First-principles data

compound & space group & case & functional & remark & result \\
\hline
Si(110), with one H on each top Si atom & - & band of the bend of SiH bonded to three Si (10 modes per cell) at the reacting site before the step Si-H* + MoO2Cl2 → Si-MoO2Cl* + HCl, 1.3 nm² cell & rev-vdW-DF2 & - & harmonic wavenumber (intensity-weighted mean) 604 cm-1 \\
one Cr atom on free-standing monolayer 1H-WS2 with a vacancy of one W and all its six S neighbours & - & - & r2SCAN+rVV10 & this method missed its lab check; the empty opening is metastable & binding energy (at its deepest site, against the free atom, positive if bound) 5.55 eV; energy relative to bulk Cr (at its deepest site) -1.80 eV; energy relative to an adatom on the pristine sheet (at its deepest site) -4.51 eV \\
N_O defect in a-In-Ga-Zn-O with a cation ratio of In:Ga:Zn = 3:1:1 & - & at an O position whose bonds to In were 2.12, 2.24, 2.34 and 2.37 Å long before the defect was created & HSE06 & a learned potential made the glass; not checked against measurements, and a related check on crystals missed; a single hole may be bound too weakly; one site in one model & transition level below conduction band (0/-1) 0.74 eV; transition level above valence band (0/-1) 1.45 eV \\
Ni$_{5}$Al$_{3}$ & Cmmm, no. 65 & vacancy-mediated Al self-diffusion jump, 3.28 Å hop between equivalent Al 4j sites, jump vector (0, -0.44, 0) in fractional coordinates, a < b & PBEsol & not checked against measurements & energy barrier 3.09 eV \\
O dangling bond backed by one Al near the amorphous Al$_{2}$O$_{3}$/monolayer MoS$_{2}$ interface & - & distance from interface 2 into the amorphous Al$_{2}$O$_{3}$: 0.3 Å & HSE06+D3(BJ) & one site in one model; the carrier is trapped on other atoms nearby & net spin moment (charge state 0) 1 μB; length of the O atom's shortest bond, to S (charge state 0) 1.65 Å; intrinsic atomic orbital (IAO) charge of the O atom (charge state 0) -0.83 e; largest Hirshfeld spin of one atom, on Mo (charge state 0) 0.44 μB \\
bare Mo(110) & - & reaction BuCHCH2 → C6H11* + H* (by C-H scission; BuCHCH2 = 1-hexene), 1.12 nm² cell, gas at 10 Pa & transition-state theory on optB88-vdW//r2SCAN+rVV10 & r2SCAN+rVV10 missed its lab check on sticking probabilities & log10 of the net rate per site in s⁻¹, ignoring competing reactions (150 °C) 4.4; log10 of the net rate per site in s⁻¹, ignoring competing reactions (250 °C) 4.4; log10 of the net rate per site in s⁻¹, ignoring competing reactions (350 °C) 4.4; log10 of the net rate per site in s⁻¹, ignoring competing reactions (450 °C) 4.3 \\
wz-Al$_{0.75}$Sc$_{0.25}$N with Si and compensating vacancies on 12.5% and 4.17% of the cation lattice sites, respectively & - & fully relaxed, single Al$_{28}$Sc$_{12}$Si$_{6}$N$_{48}$ SQS & LDA & not checked against measurements & lattice constant a 3.205 Å; lattice constant c 4.861 Å \\
gaseous CoBr(CO)2 & - & name: bromodicarbonylcobalt & ωB97M-V//ωB97X-D3(BJ) & not checked against measurements; spin-contaminated & vertical electron affinity 1.26 eV; anion vertical detachment energy 1.95 eV \\
P42/nmc-phase ZrO$_{2}$ with 6.25% Al and 3.12% Ge cation substitution, compensated by vacancies on 1.56% of the O sites & - & fully relaxed, single Zr$_{29}$Al$_{2}$GeO$_{63}$ SQS & r2SCAN+rVV10 & - & volume per cation site 33.36 Å³ \\
gas-phase reaction Mn(EtCp)2 + NH3 → Mn(EtCp)(NH2) + EtCpH & - & - & PBE0-D3(BJ) & not checked against measurements; the functionals disagree widely; a ground state's spin is unsure; the products need a change of spin; the barrier from the reactants' complex may be much higher & activation enthalpy at 298 K (one step, from separated reactants) 176.1 kJ/mol; activation entropy at 298 K and 1 bar (one step, from separated reactants) -143 J/(mol K) \\
YNi$_{2}$Ge$_{2}$ & I4/mmm, no. 139 & - & TASK & not checked against measurements & product ρλ of resistivity and mean free path (constant mean free path, along a) 12.3 ×10⁻¹⁶ Ω m²; product ρλ of resistivity and mean free path (constant mean free path, along c) 9.75 ×10⁻¹⁶ Ω m²; product ρλ of resistivity and mean free path (constant mean free path, averaged over directions) 11.3 ×10⁻¹⁶ Ω m² \\
α-cristobalite SiO$_{2}$(101) with a single-silanol density of 4.9 nm⁻² & - & reaction O-AlBr2* + H → O-AlBr* + HBr (ligand's removal by a hydrogen atom; following O-H* + AlBr3 → O-AlBr2* + HBr; the grafted Al is bonded to one O and one OH of the surface), A$_{cell}$ = 1.63 nm² & r2SCAN+rVV10 & no other adsorption site was searched & zero-point correction to the adsorption energy before reaction 0.04 eV \\
O_i in an a-HfO$_{2}$ stack with TiN(001) electrodes on both sides & - & interface 2, 1.9 Å from the electrode's surface plane, 8.6×10¹³ /cm² & PBEsol & one site in one model; the defect moves or rebonds away from this site; includes a wider rearrangement of the stack; only its sign was checked against measurements & shift of the electron barrier (positive if the effective work function rises) 0.44 eV \\
gaseous AsH2Me & - & name: methylarsine & r2SCAN-D4//ωB97X-D3(BJ) & this method's mean absolute error is over its lab check's limit & vertical ionization energy 9.57 eV \\
loss of one O atom from adsorbed O$_{3}$ to the Ru(0001) surface, leaving O$_{2}$* and O*, at an oxygen precoverage of 9.8 atoms per nm² & - & slab cell with a surface area of 1.02 nm² & RPBE//rev-vdW-DF2 & an adsorbed state may be short-lived; it may split as it lands; no saddle was found on the path & energy of the proposed path's top above the adsorbed reactant 0.00 eV \\
H-terminated Si$_{0.5}$Ge$_{0.5}$(100)-(2×1) (one H per dimer atom) & - & reaction Ge2H6 → GeH2(GeH3)* + H* (opening one of the surface's Si-Ge bonds), in-plane cell area 1.22 nm² & optB88-vdW//r2SCAN+rVV10 & not checked against measurements; one random arrangement of the alloy & reaction energy (from the separated reactants to the adsorbed products) -0.65 eV \\
hexagonal NbSi$_{2}$ & - & - & r2SCAN+SOC & not checked against measurements & product ρλ of resistivity and mean free path (constant mean free path, along a) 20.2 ×10⁻¹⁶ Ω m²; product ρλ of resistivity and mean free path (constant mean free path, along c) 20.2 ×10⁻¹⁶ Ω m²; product ρλ of resistivity and mean free path (constant mean free path, averaged over directions) 20.2 ×10⁻¹⁶ Ω m² \\
RuCl2(CO)3* + AlH3* → RuCl(CO)3* + AlH3Cl* step on the (100) surface of RuAl with Al termination & - & - & optB88-vdW//rev-vdW-DF2 & the same calculation in rev-vdW-DF2 missed its lab check; no saddle, as the path falls straight to the products & energy of the proposed path's top above the separately adsorbed reactants 0.27 eV \\
AlN(10-10) with NH$_{2}$ and H coadsorbed one per site on all first-layer Al and N atoms respectively & - & band of the N-H stretch of weakly hydrogen-bonded NH bonded to Al and Si (one mode per cell) at the reacting site after the step N-H* + SiMe3(NMe2) → N-SiMe3* + HNMe2, 0.9 nm² per periodic cell & r2SCAN+rVV10 & the product may have lower forms & harmonic wavenumber 3397 cm-1; harmonic wavenumber with D in place of H 2480 cm-1 \\
the gas-phase reaction Ta(NtBu)(NEt2)3 + H2 → Ta(NtBu)H(NEt2)2 + HNEt2 & - & - & transition-state theory on PBE0-D3(BJ) & not checked against measurements & log10 of the rate per molecule in s⁻¹ under 100 Pa of the co-reactant (200 °C) -7.6; log10 of the rate per molecule in s⁻¹ under 100 Pa of the co-reactant (300 °C) -5.7; log10 of the rate per molecule in s⁻¹ under 100 Pa of the co-reactant (400 °C) -4.3 \\
gas-phase reaction SiMe2(OMe)2 + HF → SiMeF(OMe)2 + CH4 & - & - & ωB97M(2)//PBE0-D3(BJ) & not checked against measurements; the barrier from the reactants' complex may be much higher & activation enthalpy at 298 K (one step, from separated reactants) 134.6 kJ/mol \\
reaction Pt(acac)2(g) + 2 SiH3Cl(g) → PtSi(s) + 2 CH3C(O)CHCCH2(g) + SiCl2(g) + 2 H2(g) + 2 H2O(g) & - & acac: acetylacetonate & RPBE//rev-vdW-DF2 & this method missed its lab check, putting depositions too far uphill & electronic reaction energy 1.75 eV; reaction free energy with each gas at 1 bar (200 °C) -1.58 eV; reaction free energy with each gas at 1 bar (300 °C) -2.23 eV; reaction free energy with each gas at 1 bar (400 °C) -2.87 eV \\
WOF$_{3}$ + HF abstraction channel of the gas-phase H + WOF$_{4}$ reaction & - & - & PBE0-D3(BJ)//ωB97X-D3(BJ) & the same calculation in ωB97M-V missed its lab check on activation energies; strong spin-orbit coupling is left out & activation enthalpy at 298 K (from separated reactants, doublet path) 59.6 kJ/mol \\
monoclinic (P21/c) HfO2 with Al on 12.5% of the cation sites and compensating vacancies on 3.12% of the O sites, with the dopants clustered on neighbouring sites & - & relaxed lattice, Hf$_{28}$Al$_{4}$O$_{62}$ simulation cell & r2SCAN+rVV10 & not checked against measurements & energy relative to the polar Pca21 phase -32.4 meV per formula unit \\